Within DFT (PBEsol), ScCuOS (space group R-3m) is found to have an electron band mass of 1.31 m0.

Within SevenNet-l3i5 (machine-learned potential), Y3Pd2 intermetallic (space group P4/mbm) is found to have an elastic tensor component C44 of 14.66 GPa, an isotropic Poisson ratio (VRH) of 0.445, a polycrystalline longitudinal sound velocity of 3.537 km/s, an aggregate shear-wave velocity VS of 1.112 km/s and a θD from the mean sound velocity of 130.1 K.